DFT results

compound	functional	remark	result
CCHCHCHC on Ru(10-11)	rev-vdW-DF2	this method missed its lab check	formation energy relative to CH4(g) and H2(g) 3.55 eV
Ti(CH3)CpCl2 adsorbed on Al-terminated γ-TiAl(110)	rev-vdW-DF2	this method missed its lab check	energy of formation from Ti(s), CH4(g), HCl(g) and H2(g) 1.84 eV